Calculated properties

compound & space group & system & method & remark & result \\
\hline
HgCd₂Mg₃Te₆ & P3m1 & neutral Cd antisite on the Mg site (Cd_Mg) (site 3 of 3), 48-atom cell & r²SCAN & - & average outward movement of the atoms coordinating the defect site 0.037 Å; greatest distance moved by any host atom 0.038 Å \\
SnNiPdTi & F4̄3m & (110) surface, 4.4 Å film & WC & doubtful: it includes the strain energy of another functional's geometry & γ_surf 1.51 J/m^2 \\
HfSTe & P3m1 & 2D form, 3 layers & LDA & - & DOS within ~0.2 eV of E_F 0.215 states/eV per atom \\
BaAuNiSn2 & P4/nmm & (100) surface, 9.4 Å film & HSE06 & - & theoretical E_g 0.00 eV \\
ordered In₀.₇₅Al₀.₂₅Sb & Cm & Sn-for-Sb substitution (Sn_Sb) (site 7 of 8), 1 in 16 & PET-OMAD-S (machine-learned potential) & - & substitution energy E_sub 0.73 eV \\
ZnCoRhTa & F4̄3m & (110) surface, 6.4 Å film & HSE06 & doubtful & electron work function 4.62 eV \\
lithium tungstate(IV) & - & (001) surface, 12.5 Å film & HSE06 & - & electron affinity χ 2.84 eV \\
BiAl₂SbO₈ & Cmmm & neutral Sb antisite on the Al site (Sb_Al), 24-atom cell, from the pure elements & HSE06 & doubtful: it includes the strain energy of another functional's geometry & formation energy 5.58 eV \\